crystal	symmetry	method	remark	energy of mixing from MgAg2Al2 and MgPd2Al2 in the C2/m structure [meV/atom]
MgAgPdAl2	P-1, triclinic	rSCAN	doubtful: it includes the strain energy of another functional's geometry	-21.18